Simulation summary

The (10-12) facet of Tb2Ir3Si (P6_3/mmc, no. 194) was studied in r2SCAN, where its work function equals 3.08 eV.

Within r²SCAN+rVV10, the (010) facet of Hg5Cd12GeSe6S12 (Cm, no. 8) is found to have a surface energy per unit area of 0.35 J/m2.

Within r2SCAN, Cr2Te4O11 (P2_1, no. 4) is found to have a largest site-resolved magnetic moment of 2.38 μB, a saturation magnetic polarisation Js of 0.00 T and a ferromagnetic stabilization energy relative to the lowest competing magnetic order of -2 meV per magnetic atom.

Within HSE06, ordered Mg0.125Zn0.875O (P3m1, no. 156) is found to have a ρ of 5.31 g/cm³ and a decomposition energy (negative if stable) of 9 meV/atom.